Calculated properties

crystal	space group	system	theory	remark	result
InGaZnO4	P2/m	Hf on In's site next to Li on Zn's site, Ga and Zn ordered in rows, charge 0, on the In site with 6 O at 2.17 to 2.23 Å, atom: Li with 5 O at 1.97 to 2.28 Å, part of the defect	PBEsol ΔSCF on r2SCAN geometries	such values missed their lab check, which had only other elements	Li 1s core-level binding energy shift relative to substitutional Li on the Zn site in charge state -1 0.40 eV
ZnO (zinc oxide)	-	Sn–Li complex (Sn(Zn)–Li(Zn)), charge +1, atom: Li with 4 O at 1.91 to 2.07 Å, part of the defect	r2SCAN ΔSCF	such values missed their lab check, which had only other elements	Li 1s core-level binding energy shift relative to substitutional Li on the Zn site in charge state -1 1.03 eV; Li 1s initial-state CLS vs. Li_Zn (q = -1) 1.03 eV; final-state component of the Li 1s CLS (vs. Li_Zn with q = -1) 0.00 eV